We ran Boltzmann equation in r2SCAN+U on crednerite CuMnO2 and found that its relative contribution of phonon coherences to the lattice thermal conductivity at 300 K (BTE, r2SCAN+U) is 1.00 % and its r2SCAN+U BTE mode-averaged phonon linewidth normalized by frequency at 300 K is 2.10 %.
We ran Boltzmann equation in r2SCAN+U on holmium ferrite perovskite and found that its relative contribution of phonon coherences to the lattice thermal conductivity at 300 K (BTE, r2SCAN+U) is 9.00 % and its mean phonon Γ/ω (r2SCAN+U, 300 K) is 2.5 %.
We ran Boltzmann equation in r2SCAN+U on NiMn2V3(PO4)6 in R3, #146 and found that its relative contribution of phonon coherences to the lattice thermal conductivity at 300 K (BTE, r2SCAN+U) is 29.29 % and its r2SCAN+U BTE mode-averaged phonon linewidth normalized by frequency at 300 K is 2.93 %.
We ran Boltzmann equation in r2SCAN+U on MgCoTi(AsO4)3 in R3c, #161 and found that its relative contribution of phonon coherences to the lattice thermal conductivity at 300 K (BTE, r2SCAN+U) is 34.27 % and its r2SCAN+U BTE mode-averaged phonon linewidth normalized by frequency at 300 K is 3.95 %.
When Sr2MnHfO6 in I4/m, #87 is calculated with Boltzmann equation in r2SCAN+U, the relative contribution of phonon coherences to the lattice thermal conductivity at 300 K (BTE, r2SCAN+U) is 12.00 % and the r2SCAN+U BTE mode-averaged phonon linewidth normalized by frequency at 300 K is 2.75 %.
When cobalt(IV) oxide (CoO2) in C2/m, #12 is calculated with Boltzmann equation in r2SCAN+U, the relative contribution of phonon coherences to the lattice thermal conductivity at 300 K (BTE, r2SCAN+U) is 0.35 % and the mean phonon Γ/ω (r2SCAN+U, 300 K) is 0.4 %.
We ran Boltzmann equation in r2SCAN+U on La5Mo2O12 in C2, #5 and found that its relative contribution of phonon coherences to the lattice thermal conductivity at 300 K (BTE, r2SCAN+U) is 10.53 % and its mean phonon Γ/ω (r2SCAN+U, 300 K) is 2.8 %.
We ran Boltzmann equation in r2SCAN+U on Na4CuO3 in Cc, #9 and found that its relative contribution of phonon coherences to the lattice thermal conductivity at 300 K (BTE, r2SCAN+U) is 52.58 % and its r2SCAN+U BTE mode-averaged phonon linewidth normalized by frequency at 300 K is 7.28 %.
We ran Boltzmann equation in r2SCAN+U on CaV2O5 in Pmmn, #59 and found that its relative contribution of phonon coherences to the lattice thermal conductivity at 300 K (BTE, r2SCAN+U) is 4.69 % and its r2SCAN+U BTE mode-averaged phonon linewidth normalized by frequency at 300 K is 1.57 %.
We ran Boltzmann equation in r2SCAN+U on Cu2NiO3 in Pmmn, #59 and found that its relative contribution of phonon coherences to the lattice thermal conductivity at 300 K (BTE, r2SCAN+U) is 1.78 % and its mean phonon Γ/ω (r2SCAN+U, 300 K) is 1.5 %.
When MnSb2O4 in P42/mbc, #135 is calculated with Boltzmann equation in r2SCAN+U, the relative contribution of phonon coherences to the lattice thermal conductivity at 300 K (BTE, r2SCAN+U) is 13.33 % and the r2SCAN+U BTE mode-averaged phonon linewidth normalized by frequency at 300 K is 2.59 %.
We ran Boltzmann equation in r2SCAN+U on perovskite samarium orthochromite and found that its relative contribution of phonon coherences to the lattice thermal conductivity at 300 K (BTE, r2SCAN+U) is 3.64 % and its r2SCAN+U BTE mode-averaged phonon linewidth normalized by frequency at 300 K is 1.50 %.